According to optB88-vdW, Ti4InPbN2 in P-6m2 (remark: doubtful: it includes the strain energy of another functional's geometry) has a formation energy of -1.1 eV per atom.

At the DFT-r2SCAN level, LiNaBi2Te4 in Cmmm shows a volume of 31 Å³ per atom.

According to PBEsol+SOC, Ba3Fe2GeO9 in P-3m1 (on the lattice of Ba3Fe2SnO9) has a net magnetic moment of 0.5 μB per atom.

At the DFT-r2SCAN level, PdNi6In3Sn2 in P-3m1 shows a formation energy of -0.1 eV per atom.

At the HSEsol level, Ir3RhCo6 in P3m1 shows a theoretical band gap of 0.0 eV.

At the LAK level, Sr3MgFe2O9 in P-3m1 (-4.5% biaxial strain in the (0001) plane) shows a net magnetic moment of 0.0 μB per atom.

At the rev-vdW-DF2 level, W3VS6Te2 in Imm2 (remark: doubtful: it includes the strain energy of another functional's geometry) shows a formation energy of -0.8 eV per atom.

According to BEEF-vdW, Al5C3N in P63mc has a formation energy of -0.4 eV per atom.